First-principles data

We ran r2SCAN with HSE06 band edges on the a-HfO2/crystalline Re3Ru interface (remark: a learned potential made the glass; doubtful) and found that its p-type barrier height is 3.593 eV.
We ran r2SCAN with hybrid band edges on a-P0.8La0.2O2.3 on a 4H-SiC substrate (remark: a learned potential made the glass) and found that its valence band offset of 4H-SiC with respect to P0.8La0.2O2.3 is 1.251 eV.
We ran r2SCAN with hybrid band edges on amorphous Nb0.9Al0.1O2.4 on GaN (remark: a learned potential made the glass) and found that its valence band offset of GaN with respect to Nb0.9Al0.1O2.4 is 1.404 eV.
When a-Ge0.6Zr0.4O2 on a GaN substrate is calculated with r2SCAN with hybrid band edges (remark: a learned potential made the glass), the valence band offset of GaN with respect to Ge0.6Zr0.4O2 is 1.667 eV.